bare θ-TaN(0001), ending in Ta, Mo atom (in C6MoO6; bonded to 6 C, and to 2 Ta of the surface) of reacted Mo(CO)6 (split into C5MoO5 (on Ta) and CO (on Ta)), coverage 1.12 per nm² / r2SCAN ΔSCF on r2SCAN+rVV10 geometries (remark: not checked against measurements; the surface is metastable, as it has a lower form; other products may be lower; less sure for a transition metal in a compound) / Mo 3d5/2 core-level shift vs. Mo bonded to 6 C in gaseous molybdenum hexacarbonyl (adsorbate-free surface work function added): -1.71 eV / initial-state part of the Mo 3d5/2 shift (relative to Mo bonded to 6 C in gaseous hexacarbonylmolybdenum, after adding the adsorbate-free surface's work function): 0.94 eV / final-state (screening) part of the Mo 3d5/2 shift (relative to Mo bonded to 6 C in gaseous hexacarbonylmolybdenum, after adding the adsorbate-free surface's work function): -2.65 eV
B-La co-doped h-BN-like AlN (8.33% B, 8.33% La of cation sites), constrained to be planar, fully relaxed Al₄₀B₄La₄N₄₈ supercell, one special quasi-random structure / r2SCAN+rVV10 / effective coordination number of Al: 4.2 / average bond length of Al: 1.933 Å / effective coordination number of B: 2.9 / average bond length of B: 1.531 Å / effective coordination number of La: 4.3 / average bond length of La: 2.314 Å
amorphous MgSiO3, reaction Si-O + H2 → Si-H + H-O of one molecule with one Si-O bond, at one 1.62 Å bond picked for a low product, with the attacked Si bonded to 4 O, and the leaving O to 1 Si and 2 Mg at angles of 91° and 170° to the bond / r2SCAN on r2SCAN+rVV10 geometries (remark: barely checked against measurements; a learned potential made the glass; other bonds change too; probably about 0.2 eV too low, to judge by coupled cluster on molecules; the search is unsure in glasses with a metal; includes the molecule's move from another atom, where it may react more easily) / activation energy relative to the molecule's lowest-energy state next to the bond: 1.99 eV
amorphous Ga-Zn oxide (Ga:Zn = 5:1), Ga atom (bonded to 4 O; 3.34 Å from the defect) at an O vacancy holding two H (charge 0; as two H on metals; the missing O was bonded to 3 Ga; nearest metals Ga at 1.7 Å, Ga at 1.9 Å, Ga at 2.3 Å, Ga at 3.3 Å and Ga at 3.4 Å) / HSE06 on r2SCAN geometries (remark: such values missed their lab check; a learned potential made the glass) / NQCC C_Q for Ga-71: 28.8 MHz